Formula & Symmetry & Theory & Density [g/cm³] & Formation energy ΔEcp relative to the most competing phases [meV atom⁻¹] & Cohesive energy [eV atom⁻¹] & N(EF) [per eV per atom] \\
\hline
ZnBeAuCu2 & I4mm & DFT-r2SCAN & 10.67 & 45 & 3.38 & 0.26 \\